First-principles data

## M'-YTaO4 in P2/c
AM05 results
hole eff. mass (directional harmonic avg.): 1.921 m_0

## C12H8AuN5O3 in C2, +1.5% biaxial strain in the (001) plane
r2SCAN+D3(BJ) results
remark: doubtful
hole eff. mass (directional harmonic avg.): 2.282 m_0

## ZnCd6MgS8 in P-42m
TM results
hole eff. mass (directional harmonic avg.): 0.399 m_0

## MgGeP2 in I-42d, +2% biaxial strain in the (001) plane
SCAN results
hole eff. mass (directional harmonic avg.): 0.292 m_0
strain energy: 4.394 meV/atom
average in-plane stress (σxx + σyy)/2 (tensile > 0): 1.555 GPa

## CoCdMgAs2O8 in P1, +0.8% biaxial strain in the (001) plane
DFT (PBEsol) results
remark: doubtful
hole eff. mass (directional harmonic avg.): 5.072 m_0

## Cs2NaYbCl6 in Fm-3m, -1.2% biaxial strain in the (001) plane
DFT (r2SCAN) results
remark: doubtful
hole eff. mass (directional harmonic avg.): 1.714 m_0

## ZnSnPb5S7 in R3m
DFT (r2SCAN) results
hole eff. mass (directional harmonic avg.): 0.573 m_0

## t-Se, +3% uniaxial strain along [11-20]
vdW-DF2 results
remark: doubtful
hole eff. mass (directional harmonic avg.): 0.436 m_0
observed: unstrained Se (trigonal, P3121): hole mass 1.4 m_e (density-of-states)

## ZnSn3O4 in I4mm
r2SCAN+D3(BJ) results
hole eff. mass (directional harmonic avg.): 1.010 m_0

## NaScSn2O6 in P4/mmm
r2SCAN+rVV10 results
hole eff. mass (directional harmonic avg.): 1.527 m_0

## ZrAg2MgSe4 in I-4, on the lattice of MgAg2TiSe4
DFT (PBEsol) results
hole eff. mass (directional harmonic avg.): 0.943 m_0

## Sn2Mg2P3Sb in C2
DFT (r2SCAN) results
hole eff. mass (directional harmonic avg.): 0.249 m_0

## C4H2N4S4 in C2/c, at 6 GPa
rVV10 results
remark: doubtful
hole eff. mass (directional harmonic avg.): 2.609 m_0

## C5H5I3GaN in P2_1/c
rVV10 results
hole eff. mass (directional harmonic avg.): 2.736 m_0

## Ag2Zn2AlGaSe6 in P1, -1.5% uniaxial strain along [010]
r2SCAN+D3(BJ) results
hole eff. mass (directional harmonic avg.): 0.859 m_0
strain energy: 1.026 meV/atom
uniaxial stress (tension positive): -0.908 GPa

## C9H5N in P-1, +3% biaxial strain in the (010) plane
rVV10 results
remark: doubtful: the cell may not be fully relaxed
hole eff. mass (directional harmonic avg.): 3.071 m_0

## CSe2 in Pa-3, at 1 GPa
GLLB-SC results
hole eff. mass (directional harmonic avg.): 1.030 m_0

## TiCaP2O8 in C2/m
DFT (r2SCAN) results
remark: doubtful
hole eff. mass (directional harmonic avg.): 3.520 m_0

## ZrSi5C6 in P-4m2
GFN1-xTB (tight binding) results
remark: doubtful
hole eff. mass (directional harmonic avg.): 1.371 m_0

## Cu2P2O7 in P2_1/c
DFT (r2SCAN) results
remark: doubtful
hole eff. mass (directional harmonic avg.): 2.981 m_0

## MnCu2Cl4 in I-4
SCAN results
hole eff. mass (directional harmonic avg.): 1.985 m_0
maximum local spin moment: 4.347 μB

## TaLiO3 in Pnma, at 3 GPa
DFT (PBEsol) results
remark: doubtful
hole eff. mass (directional harmonic avg.): 3.318 m_0

## HgLi2GeS2Se2 in Fmm2, +1% biaxial strain in the (001) plane
SCAN+rVV10 results
remark: doubtful
hole eff. mass (directional harmonic avg.): 0.574 m_0

## GaIn2ScN4 in Cmmm
LAK results
remark: doubtful
hole eff. mass (directional harmonic avg.): 0.492 m_0

## Cd5ZnBe2S8 in C2
DFT (r2SCAN) results
hole eff. mass (directional harmonic avg.): 0.455 m_0

## C6H4BrNO3 in P2_1/c, at 2 GPa
optB88-vdW results
remark: doubtful
hole eff. mass (directional harmonic avg.): 1.319 m_0

## ZrSnTi2S8 in P3m1
HLE16 results
hole eff. mass (directional harmonic avg.): 1.670 m_0

## BP in P6_3/mmc
r2SCAN+rVV10 results
hole eff. mass (directional harmonic avg.): 0.352 m_0

## BiNa2Tl in Pmmn
DFT (r2SCAN) results
remark: doubtful: the k-points may have missed a band edge, or a crossing of bands
hole eff. mass (directional harmonic avg.): 0.216 m_0

## C2N2S2Se in Pnma, at 1 GPa
rVV10 results
hole eff. mass (directional harmonic avg.): 1.981 m_0

## Zn3S2Se in R3m
DFT (PBEsol) results
hole eff. mass (directional harmonic avg.): 0.341 m_0

## BiScY2S6 in C2/m
AK13 results
hole eff. mass (directional harmonic avg.): 1.401 m_0